Computed values

Compound & Symmetry & Case & Theory & Remark & Result \\
\hline
amorphous InZnO_x (In/Zn = 1/2) & - & In atom (bonded to 5 O; to 4 O without the defect; 3.26 Å from the defect) at an O vacancy (charge +2; the missing O was bonded to 1 In and 3 Zn; nearest metals Zn at 1.8 Å, In at 2.5 Å, Zn at 2.5 Å, Zn at 2.6 Å and In at 3.3 Å) & HSE06 on r2SCAN geometries & such values missed their lab check, which had only other elements; a learned potential made the glass; includes a lasting rearrangement of the glass & ¹¹⁵In quadrupole coupling C_Q (eQV_zz/h) -231 MHz \\
disilicon dinitride oxide & - & recoiling N atom, sinoite-type, c < b < a setting, 3-coordinated by Si, 200-atom cell, T = 0 K, PKA direction ~3° from [$\bar{1}$00], 76° from the closest bond direction, passing 0.2 Å from the N atom 3.9 Å ahead, one run, E$_{PKA}$ = 18.8 eV & r2SCAN molecular dynamics & - & ΔE$_{pot}$ at 2.8 fs (relative to the pristine crystal) 1.43 eV; ΔE$_{pot}$ at 3.5 fs (relative to the pristine crystal) 2.06 eV; ΔE$_{pot}$ at 5.65 fs (relative to the pristine crystal) 4.26 eV; ΔE$_{pot}$ at 7.92 fs (relative to the pristine crystal) 6.94 eV; ΔE$_{pot}$ at 12.22 fs (relative to the pristine crystal) 11.33 eV; ΔE$_{pot}$ at 17.85 fs (relative to the pristine crystal) 12.57 eV \\
polar Pca2₁ Hf$_{0.5}$Zr$_{0.5}$O$_{2}$ containing Sr on 3.12% of cation sites together with compensating O-site vacancies on 1.56% of O sites & - & (001) layer under equibiaxial strain of 0%, one Zr$_{16}$Hf$_{15}$SrO$_{63}$ special quasi-random cell, domain-wall-free switching through Pbcm with oxygen displaced across the cation layers & r2SCAN+rVV10 & this method missed its lab check; real films switch at far lower fields & intrinsic switching field from the maximum slope of the energy path, forward 16.8 MV/cm; theoretical intrinsic coercivity from the steepest slope of the polarization-reversal path, backward 17.3 MV/cm \\
4H-carborundum & - & scandium substituting for silicon neighboring oxygen substituting for carbon (ScSi–OC), 4H polytype, charge -1, on the C site with 4 Si at 1.88 to 1.90 Å and the Si site with 4 C at 1.88 to 1.89 Å, atom: O with 2 Si at 1.67 to 1.68 Å and 1 Sc at 2.11 Å, part of the defect & r2SCAN meta-GGA & - & ground-state partial charge on oxygen from Bader analysis -1.67 e \\
rutile titanium(IV) oxide & - & gold substituting for titanium (AuTi), M$_{tot}$ = 0 μ_B at q = +1, M$_{tot}$ = 1 μ_B at q = 0 & HSE06 hybrid DFT & one charge is never the lowest (negative U); depends on the cell's size; a lower state was found; such energies were too low in their lab check & vertical emission energy for radiative capture of an electron by the defect in charge state +1 0.59 eV; vertical photoionisation energy for electron release from charge state 0 2.73 eV \\
zinc-blende ZnS & F$\bar{4}$3m & aluminum substituting for zinc (AlZn), chemical potentials referenced to the elemental phases & HSE06 hybrid DFT & not checked against measurements & defect formation energy with E$_{F}$ halfway between the VBM and CBM -0.57 eV; most stable charge state with the Fermi level at midgap 1 e; ΔE$_{f}$(q = +1) with the Fermi energy at the VBM -2.25 eV \\
the reaction CH3CH2I* → CH3CHI* + H* on Ir(111) precovered with 2.9 PF3 per nm² & - & 1.03 nm² cell & harmonic transition-state theory on optB88-vdW//rev-vdW-DF2 & the same calculation in rev-vdW-DF2 missed its lab check on clean surfaces' barriers; any barrier to entering the layer is left out; further bonds break past the saddle & log10 of the reactive sticking coefficient at 300 °C, neglecting site blocking by the layer -1.7 \\
dissociation of adsorbed SiHCl into adsorbed SiCl and H on Rh(100) & - & - & rev-vdW-DF2 & the saddle is mainly another motion than the bond's breaking & Si-H bond length in the transition state (breaking bond) 1.50 Å; ν$_{imag}$ of the transition state (magnitude, slab frozen) 33 cm^-1; q$_{Bader}$(ads) at the TS 0.47 e; ZPE correction to the forward barrier 0.00 eV \\
a shorted capacitor of wurtzite Zn0.67Mg0.33O (0001) between N-ended HfN(111) electrodes & - & 8 cation planes thick, ordered alloy with zigzag chains of the rarer cation, rock-salt HfN strained to fit the film, abrupt single-domain model, planes counted from the interface that the polarization points away from & r2SCAN+rVV10 & not checked against measurements; an electrode reconstructed & N(E$_{F}$) in cation plane 7 0.00025 per eV per cation; N(E$_{F}$) in cation plane 8 0.0019 per eV per cation \\
decomposition of chemisorbed or physisorbed CH$_{3}$C(CH)O to surface-bound CH$_{2}$C(CH)O and H on Al/Ru-terminated RuAl(110) & - & - & rev-vdW-DF2 & this method missed its lab check & activation energy from the adsorbed reactant 0.67 eV \\
AbbA AbbA stacking of a parallel GaS bilayer & - & under 2 GPa of vertical compressive stress, atomic planes lettered upward, capitals mark anions & rev-vdW-DF2 & not checked against measurements & stacking energy (enthalpy) relative to AbbA BccB 146.37 meV per unit cell; interlayer distance between facing atomic planes 3.440 Å \\
gaseous InCl2(NiPr2) & - & name: dichloro(diisopropylamido)indium & binary-encounter-Bethe (BEB) theory on G0W0 levels//ωB97X-D3(BJ) & not checked against measurements & total electron impact ionisation cross-section at 10 eV 0.224 Å²; total electron impact ionisation cross-section at 12 eV 0.838 Å²; total electron impact ionisation cross-section at 15 eV 4.11 Å²; total electron impact ionisation cross-section at 20 eV 11.0 Å²; total electron impact ionisation cross-section at 30 eV 20.8 Å²; total electron impact ionisation cross-section at 50 eV 28.8 Å² \\
amorphous InGaZnO$_{4}$ with a surface OH density of 6.9 nm⁻² & - & surface O atom (bonded to W of the adsorbate; accepting an H bond from O; 1.2 Å below the adsorbate-free surface's top heavy atom) beside the adsorbed product of the step O-H* + O-W(NtBu)2(NMe2)* → (O)2W(NtBu)2* + HNMe2 (earlier: W(NtBu)2(NMe2)2 binds at O-H and loses NMe2 as HNMe2), adsorbed at an areal density of 0.86/nm² & PBEsol ΔSCF on r2SCAN+rVV10 geometries & its lab check passed, but had no case like this; one small patch, and a learned potential made the glass; the surface is metastable, as it has a lower form; the product may have lower forms & binding energy E$_{b}$ of the oxygen 1s level with respect to the vacuum level of the surface without adsorbates (calibrated to one measured line) 534.79 eV; O 1s BE shift from the substrate signal 0.15 eV \\
a-InGaZnO (In:Ga:Zn = 4:1:1) & - & Ga atom (bonded to 4 O; 2.29 Å from the defect) at an O vacancy (charge +2; the missing O was bonded to 2 In, 1 Ga and 1 Zn; nearest metals Zn at 2.2 Å, Ga at 2.3 Å, In at 2.5 Å, In at 2.5 Å and Ga at 3.2 Å) & r2SCAN meta-GGA & not checked against measurements; a learned potential made the glass; includes a lasting rearrangement of the glass; without the cell's charged background, about 0.2 eV higher per unit of positive charge; with the core hole its sign may differ & Ga 1s binding energy shift in the initial-state approximation, relative to the Ga mean in the pristine film -0.09 eV; initial-state Ga 1s core-level binding energy shift relative to the same atom in the defect-free structure -0.02 eV \\
O interstitial near the HfO$_{2}$/GaN(0001) interface & - & 5.4 Å into the GaN from interface 2, the N face, (000-1), of GaN against HfO2, bonded to 4 Ga at charge +2, bonded to 2 Ga + 1 N at charge 0 & TASK & one site in one model; a metastable level in HSE06; includes a wider rearrangement of the stack; the defect moves or rebonds away from this site; the same calculation in HSE06 missed its lab check & energy of the +2/+1 transition level relative to the valence-band edge of GaN 1.21 eV; energy of the +1/0 transition level relative to the valence-band edge of GaN 0.88 eV \\
hydroxylated monoclinic ZrO2(-111), with 4.5 bridging OH per nm² & - & C atom (bonded to 2 H and 2 C) of intact adsorbed Si(nPr)(OMe)3, coverage 0.75 per nm² & HSE06 ΔSCF on r2SCAN+rVV10 geometries & not checked against measurements; a bond of the surface opens & core-level C 1s binding-energy shift (relative to C bonded to 2 H and 2 C in gaseous Si(nPr)(OMe)3) -0.36 eV \\
GaMe3 adsorbed on α-cristobalite SiO2(101) with 4.9 NH2 per nm² & - & adsorbed without dissociation, 0.61/nm² & r2SCAN+rVV10 & the surface is metastable, as it has a lower form & E$_{def}$,surf 0.27 eV; adsorbate strain energy (distortion/interaction analysis) 0.24 eV; interaction energy of the deformed adsorbate and surface -1.66 eV; change in nonlocal dispersion energy on adsorption -0.29 eV \\
a-InGaZnO (In:Ga:Zn = 1:1:2) & - & In atom (bonded to 6 O; 3.61 Å from the defect) at an O vacancy holding one H (charge -1; as H on metal; the missing O was bonded to 1 In, 1 Ga and 2 Zn; nearest metals In at 1.6 Å, Ga at 1.6 Å, Zn at 2.5 Å, Ga at 2.9 Å and Zn at 2.9 Å) & HSE06 on r2SCAN geometries & such values missed their lab check, which had only other elements; a learned potential made the glass; metals trap two of the electrons, and in HSE06 such forms are almost never as stable as charge +1 & ¹¹⁵In quadrupole coupling C_Q (eQV_zz/h) -165 MHz \\
gallium mononitride & - & nitrogen self-interstitial neighboring aluminum substituting for gallium (N$_\text{i}$–Al$_\text{Ga}$), charge +2, C1 symmetry, local vibrational mode: the 2nd highest of 8 & r2SCAN meta-GGA & - & harmonic wavenumber 794 cm^-1; harmonic vibrational frequency (72-site supercell, single k-point) 802 cm^-1; mode wavenumber in the harmonic approximation (one N 1.84 Å from the defect's Al labelled as ¹⁵N rather than ¹⁴N) 786 cm^-1 \\
molybdenum hemicarbide & Pbcn & dissolved Cd, chemical-potential range limited by precipitation of the pure elements or by vacancies forming spontaneously, without other compounds as competing phases & optB86b-vdW on r2SCAN geometries & not checked against measurements & Q$_{int}$ (equilibrium, Mo-rich, from the most stable site) 5.13 eV; Q$_{int}$ (equilibrium, C-rich, from the most stable site) 5.41 eV \\
elemental silicon & - & tellurium-vacancy complex (VSi–TeSi), charge 0, spin 1, about C3v symmetry, nucleus: Si with 4 Si at 2.36 to 2.37 Å, 3.97 Å from the atom with the most spin, mean of 6 alike & r2SCAN on HSE06 geometries & the ground state is unsure & net spin within the atom's Voronoi cell 0.033 electrons \\
O2 adsorbed on Ru(10-15) precovered with 2.2 tmm per nm² & - & 1.35 nm² cell, tmm: trimethylenemethane & r2SCAN+rVV10//rev-vdW-DF2 & the same calculation in rev-vdW-DF2 missed its lab check on clean surfaces; the layer rearranges into a lower form than its reference; an adsorbed state may be short-lived; it may split as it lands; the search may have missed a lower arrangement of the layer & adsorption energy ΔE$_{ads}$ (exothermic negative) -2.94 eV \\
reactant complex of the gas-phase protolysis Ti(N(CH3)2)4 + CH3CH(CH3)OH → Ti(CH3CH(CH3)O)(N(CH3)2)3 + HN(CH3)2 & - & singlet state & ωB97X-D3(BJ) & - & separation of the hydrogen and nitrogen atoms between which the reaction forms a bond 2.01 Å; bond order (Mayer) of the H–N bond formed on going from reactants to products 0.04 \\
pristine InP (110) facet & - & C atom (in C2H5; bonded to 3 H and C) of the adsorbed product of the step ZnEt2 → ZnEt* + Et*, adsorbed at an areal density of 0.68/nm² & PBEsol ΔSCF on r2SCAN+rVV10 geometries & its lab check passed, but had no case like this; the product may have lower forms & binding energy E$_{b}$ of the carbon 1s level with respect to the vacuum level of the surface without adsorbates (calibrated to one measured line) 289.23 eV \\